Computed values

r²SCAN+D3(BJ)-ATM predicts that CaGaAlSe2S2 (P21) (+0.8% biaxial strain in the (010) plane) has a computed bandgap energy of 1.69 eV.
PBEsol gives SnPS3 (R-3) a computed bandgap energy of 1.42 eV.
LDA gives LaCoSi3 (I4mm) an atomic volume of 16.2 Å^3/atom.
RPA@r²SCAN gives SrCa2P2 (P-3m1) a formation energy per atom of -1.30 eV per atom.
SCAN predicts that TiFeB2 (Amm2) (remark: doubtful: it includes the strain energy of another functional's geometry) has a formation energy per atom of -0.63 eV per atom.
r2SCAN predicts that Ti4GaPb (P-6m2) has a formation energy per atom of -0.26 eV per atom.
LDA predicts that BaLaZnNbO6 (P1) (remark: doubtful) has a hole eff. mass (directional harmonic avg.) of 0.907 m₀.
mBEEF gives TaNiSi (P-62m) a formation energy per atom of -0.55 eV per atom.
r2SCAN gives Mg2TaO3 (C2/m) a crystallographic density D_x of 7.728 g/cm^3, an average nearest-neighbour interatomic distance of 2.069 angstrom, a lattice constant a of 5.213 angstrom, a unit-cell parameter b of 9.550 angstrom, a lattice constant c of 2.869 angstrom and a conventional unit cell angle β of 123.4 deg.
LDA predicts that V2TaCrNb2C6 (C2) (remark: not the ground state) has a total magnetic moment per atom of 0.00 μB per atom.
r2SCAN gives MgLaNiSi2 (I-4m2) (on the lattice of MgLaPdSi2) a DOS within ~0.2 eV of E_F of 0.303 states/eV per atom, a Drude plasma energy ħω_p along the c axis of 3.168 eV, a product of resistivity and electron mean free path, averaged over directions of 21.96 10⁻¹⁶ Ω m², a bulk resistivity × MFP, basal plane of 20.91 10⁻¹⁶ Ω m² and a ρλ figure of merit for c-axis transport of 24.41 10⁻¹⁶ Ω m².
HSE06 predicts that YScAg2Ge2 (P3m1) has a computed bandgap energy of 0.00 eV.
DD-r²SCANH gives ZnInGaTe4 (I-4) a computed bandgap energy of 1.99 eV.
LAK gives CaMg2Ga2 (I4/mmm) (remark: doubtful: it includes the strain energy of another functional's geometry) a formation energy per atom of -0.30 eV per atom.
DD-RSH-CAM gives InAlTe3 (P21/m) a computed min. direct gap of 1.486 eV.
r2SCAN predicts that RbNaZn2P2 (P-3m1) (remark: doubtful) has an effective mass of electrons of 0.18 m₀.
PBEsol gives Cd2Zn2Se3Te (Cm) an effective mass of electrons of 0.07 m₀.
r2SCAN gives ScIn4N5 (I-4m2) a hole eff. mass (directional harmonic avg.) of 0.613 m₀.
SevenNet-0 (machine-learned potential) predicts that Zn2GaBiO6 (R3) (remark: without LO-TO splitting) has an ω_max(Γ) of 535 cm⁻¹.
r2SCAN gives CaFe2SiP (I4mm) a formation energy per atom of -0.51 eV per atom.
HSE06+D3 gives Hf2TiS6 (P-3m1) (-2% biaxial strain in the (0001) plane) an atomic volume of 20.9 Å^3/atom.
HSE06 gives TaWRu4Rh2 (C2/m) an atomic volume of 14.1 Å^3/atom.
rVV10 gives ZrSnS2Te2 (P3m1) (-0.75% uniaxial strain along [11-20]) a lowest optical-branch frequency at the BZ center (negative for an imaginary mode) of 20.49 cm⁻¹.
TASK predicts that MnGa2S4 (P-3m1) (remark: not the ground state) has a total magnetic moment per atom of 0.71 μB per atom.
r²SCAN+D3(BJ)-ATM gives Sc2Rh2TeS (P-4m2) a computed bandgap energy of 0.18 eV.
PBEsol+SOC predicts that CaZrCo2 (P4/mmm) has a largest local magnetic moment (spin contribution) of 0.471 Bohr magnetons and a largest absolute orbital contribution to an atom's magnetic moment of 0.026 Bohr magnetons.
PBEsol predicts that Ba2AlTaO6 (Fm-3m) has a polycrystalline shear modulus in the Voigt-Reuss-Hill approximation of 104.6 GPa, a VRH Young's modulus of 261.8 GPa, a c11 of 275.0 GPa, a c12 of 126.1 GPa and a c44 of 131.4 GPa.
optB86b-vdW predicts that Cu9Sn2Rh (Immm) (remark: doubtful: it includes the strain energy of another functional's geometry) has a formation energy per atom of 0.02 eV per atom.
PET-MAD-S 1.6 (machine-learned potential) gives Cs4SnPb3Sb4 (P3m1) a formation energy per atom of -0.48 eV per atom.
r²SCAN+SOC predicts that ZnAl2HfN4 (I-42m) has a hole eff. mass (directional harmonic avg.) of 2.159 m₀.
r²SCAN+D3(BJ)-ATM predicts that MgCdSnSe2S (Cm) has an atomic volume of 22.5 Å^3/atom.
PBEsol gives In3Ga2As4P (Cm) a polycrystalline shear modulus in the Voigt-Reuss-Hill approximation of 32.91 GPa, a VRH Young's modulus of 83.93 GPa, a Γ-point frequency of the computational cell's topmost phonon branch of 318.4 cm⁻¹, an E_mix (ref. Ga5As4P and In5As4P, both Imm2) of 16.94 meV atom⁻¹, a Hill-averaged Poisson ratio of 0.275 and a theoretical Vickers hardness (H_v, empirical model) of 4.969 GPa.